We ran transition-state theory on r2SCAN+rVV10 on the reaction Hf(NMe2)4 → Hf(NMe2)3* + NMe2* (Hf(NMe2)4 = tetrakis(dimethylamido)hafnium) at a full inhibitor layer of butanethiol (bound by BuSH → C4H9S* + H*; 0.8 per nm²) on bare amorphous HfO2 (1.19 nm² cell, gas at 10 Pa) (remark: not checked against measurements; an unconfirmed saddle; one patch of a glass that a learned potential made; the product can fall back, so it assumes a further step that takes 1 s; with estimated vibrations) and found that its log10 of net reaction events per site per second at 150 °C, disregarding competing reactions is -10.7, its log10 of net reaction events per site per second at 250 °C, disregarding competing reactions is -8.6 and its log10 of net reaction events per site per second at 350 °C, disregarding competing reactions is -7.1.
We ran transition-state theory on rev-vdW-DF2//r2SCAN+rVV10 on the reaction Hf(NEtMe)4 → Hf(NEtMe)3* + NEtMe* (Hf(NEtMe)4 = tetrakis(ethylmethylamido)hafnium) at a full inhibitor layer of butanethiol (bound by BuSH → C4H9S* + ½ H2; 6.1 per nm²) on clean W(110) (surface cell area 1.48 nm², p = 10 Pa) (remark: not checked against measurements; a surface atom is drawn up, over an unknown barrier; from a constrained structure, not a true saddle; the final products' energy is unknown; with estimated vibrations) and found that its log10 of net reaction events per site per second at 150 °C, disregarding competing reactions is -127.6, its log10 of net reaction events per site per second at 250 °C, disregarding competing reactions is -104.5 and its log10 of net reaction events per site per second at 350 °C, disregarding competing reactions is -88.9.
When the reaction O-H* + HfCl4 → O-HfCl3* + HCl at a full inhibitor layer of butanethiol (bound by BuSH + OH* → C4H9S* + H2O; 3.8 per nm²), less one molecule per cell, on non-crystalline RuO2 skin on Ru(0001) carrying 3.8 OH groups per nm² (native oxide of ruthenium, modelled) (surface cell area 1.57 nm², p = 10 Pa) is calculated with transition-state theory on r2SCAN+rVV10 (remark: not checked against measurements; its electronic state is in doubt; one patch of a glass that a learned potential made; the reference layer relaxed to a lower form; with estimated vibrations), the log10 of net reaction events per site per second at 150 °C, disregarding competing reactions is 0.5, the log10 of net reaction events per site per second at 250 °C, disregarding competing reactions is 2.8 and the log10 of net reaction events per site per second at 350 °C, disregarding competing reactions is 3.3.
When the reaction C2H5O* + H2O → EtOH + OH* at a full inhibitor layer of ethanol (bound by EtOH + OH* → C2H5O* + H2O; 5.6 per nm²) on Cu2O(100) with 5.6 bridging OH/nm² (model of native copper oxide) (surface cell area 1.43 nm², p = 10 Pa) is calculated with transition-state theory on rev-vdW-DF2//r2SCAN+rVV10 (remark: r2SCAN+rVV10 missed its lab check on layers' densities and losses), the log10 of net reaction events per site per second at 150 °C, disregarding competing reactions is -8.1, the log10 of net reaction events per site per second at 250 °C, disregarding competing reactions is -6.4, the log10 of net reaction events per site per second at 350 °C, disregarding competing reactions is -5.2 and the log10 of net reaction events per site per second at 450 °C, disregarding competing reactions is -4.3.
When the reaction GaCl3 → GaCl2* + Cl* at a full inhibitor layer of butanethiol (bound by BuSH → C4H9S* + ½ H2; 5.6 per nm²) on clean TiN(100) surface (surface cell area 1.78 nm², p = 10 Pa) is calculated with transition-state theory on optB88-vdW//r2SCAN+rVV10 (remark: not checked against measurements; from a constrained structure, not a true saddle; other bonds change too; the inhibitors move aside, over an unknown barrier; the product can fall back, so it assumes a further step that takes 1 s; the reference layer relaxed to a lower form; the top may be a constrained point on the way into the layer; with estimated vibrations), the log10 of net reaction events per site per second at 150 °C, disregarding competing reactions is -19.2, the log10 of net reaction events per site per second at 250 °C, disregarding competing reactions is -18.0 and the log10 of net reaction events per site per second at 350 °C, disregarding competing reactions is -17.1.
We ran transition-state theory on rev-vdW-DF2//r2SCAN+rVV10 on the reaction [C2H3O2]* + MoO2(acac)2 → acac* + [C2H3O2]MoO2(acac)* (MoO2(acac)2 = bis(acetylacetonato)dioxomolybdenum) at a full inhibitor layer of acetic acid (bound by AcOH + OH* → C2H3O2* + H2O; 5.4 per nm²) on a-Al2O3 with a surface OH coverage of 7.2 per nm² (surface cell area 1.11 nm², p = 10 Pa) (remark: not checked against measurements; a higher saddle may lie on the way; crowded by its periodic images; from a constrained structure, not a true saddle; one patch of a glass that a learned potential made; the product can fall back, so it assumes a further step that takes 1 s; the reference layer relaxed to a lower form; the slab has a lower form; with estimated vibrations) and found that its log10 of net reaction events per site per second at 150 °C, disregarding competing reactions is -30.9, its log10 of net reaction events per site per second at 250 °C, disregarding competing reactions is -25.8 and its log10 of net reaction events per site per second at 350 °C, disregarding competing reactions is -23.0.
We ran transition-state theory on rev-vdW-DF2//r2SCAN+rVV10 on the reaction RuO4 → RuO3* + O* at a full inhibitor layer of octylphosphonic acid (bound by OctPO3H2 → PC8H18O3* + ½ H2; 5.7 per nm²) on clean Ru(0001) (surface cell area 1.57 nm², p = 10 Pa) (remark: not checked against measurements; from a constrained structure, not a true saddle; its electronic state is in doubt; the final products' energy is unknown; the top may be a constrained point on the way into the layer; with estimated vibrations) and found that its log10 of net reaction events per site per second at 150 °C, disregarding competing reactions is -27.4, its log10 of net reaction events per site per second at 250 °C, disregarding competing reactions is -22.0 and its log10 of net reaction events per site per second at 350 °C, disregarding competing reactions is -18.4.
We ran transition-state theory on rev-vdW-DF2//r2SCAN+rVV10 on the reaction [C6H5N]H* + Mo(MeCp)(CO)2(NO) → [C6H5N]Mo(CO)2(NO)* + MeCpH (Mo(MeCp)(CO)2(NO) = dicarbonyl(methylcyclopentadienyl)(nitrosyl)molybdenum) at a full inhibitor layer of aniline (bound by aniline → C6H6N* + ½ H2; 2.6 per nm²) on clean Mo(110) (surface cell area 1.54 nm², p = 10 Pa) (remark: not checked against measurements; an upper limit; from a constrained structure, not a true saddle; the final products' energy is unknown; the true top may be higher; with estimated vibrations) and found that its log10 of net reaction events per site per second at 150 °C, disregarding competing reactions is -29.1, its log10 of net reaction events per site per second at 250 °C, disregarding competing reactions is -24.4 and its log10 of net reaction events per site per second at 350 °C, disregarding competing reactions is -21.1.